The reaction SiH2Br2(g) → SiH2Br* + Br* (dissociative adsorption) at two neighbouring rebonded atoms at a step's foot (bare Si and bare Si) on Si(001)-(2×1) with SB steps having rebonded edges and H passivation away from the reaction site (4.73 nm² cell) was studied in r2SCAN+rVV10, where its Si-Si distance at the transition state (a bond that the reaction forms) equals 3.07 Å, its Br-Si distance at the transition state (a bond that the reaction forms) equals 2.53 Å, its Si-Br distance at the transition state (a bond that the reaction breaks) equals 2.33 Å and its lower bound on the transition state's imaginary frequency equals 35 cm-1.